Simulation summary

Calculations on the reaction AlH3(NMe3) → AlH2(NMe3)* + H* (AlH3(NMe3) = trihydrido(trimethylamine)aluminium) at a full inhibitor layer of (dimethylamino)trimethylsilane (bound by SiMe3(NMe2) → SiC5H14N* + ½ H2; 1.9 per nm²), less one molecule per cell, on bare ruthenium(0001) (1.57 nm² cell) with rev-vdW-DF2//r2SCAN+rVV10 (remark: not checked against measurements; an unconfirmed saddle) yield a transition-state energy relative to the separated reactants of -3.59 eV and an inhibitor-induced shift in transition-state energy (inhibited minus uninhibited surface, each at its best site) of 0.39 eV.
Calculations on the reaction [C6H6N]* + GaCl3 → Cl* + [C6H6N]GaCl2 at a full inhibitor layer of aniline (bound by aniline + OH* → C6H6N* + H2O; 4.2 per nm²), less one molecule per cell, on amorphous HfO2 with 6.7 OH/nm² (1.19 nm² cell, gas at 10 Pa) with transition-state theory on ωB97M-V//r2SCAN+rVV10 (remark: not checked against measurements; from a constrained structure, not a true saddle; one patch of a glass that a learned potential made; with estimated vibrations) yield a log10 of the first-order rate constant for reaction of the adsorbed species, in s⁻¹, at 250 °C of 8.5.
With transition-state theory on optB88-vdW//r2SCAN+rVV10, we obtain for the reaction O-[C3H9Si]* + GaMe3 → O-GaMe2* + [C3H9Si]Me (GaMe3 = trimethylgallium) at a full inhibitor layer of (dimethylamino)trimethylsilane (bound by SiMe3(NMe2) + H* → SiC3H9* + C2H7N; 2.8 per nm²), less one molecule per cell, on amorphous SiO2 with 4.1 OH/nm² (1.45 nm² cell, gas at 10 Pa) (remark: not checked against measurements; one patch of a glass that a learned potential made; the slab has a lower form; with estimated vibrations) a log10 of the first-order rate constant for reaction of the adsorbed species, in s⁻¹, at 250 °C of -8.7.
With rev-vdW-DF2//r2SCAN+rVV10, we obtain for the reaction MoO2Br* + H2 → MoHO2* + HBr on TiN(111), with a full layer of O in the places of the next N, and H on one O in three, carrying the product of O-H* + MoO2Br2 → O-MoO2Br* + HBr (0.93 nm² cell) (remark: not checked against measurements; a lower path may exist; a structure isn't fully relaxed) a transition-state energy relative to the separated reactants of 1.64 eV.
With rev-vdW-DF2//r2SCAN+rVV10, we obtain for the reaction SiH2I2 → SiH2I* + I* at a full inhibitor layer of butanethiol (bound by BuSH → C4H9S* + ½ H2; 6.1 per nm²), less one molecule per cell, on bare tungsten(110) (1.48 nm² cell) (remark: not checked against measurements; a product has no bond to the surface, and might desorb; other bonds change too; the inhibitors move aside, over an unknown barrier; the reference layer relaxed to a lower form) a reaction energy to the adsorbed products, relative to the separated reactants of -2.42 eV.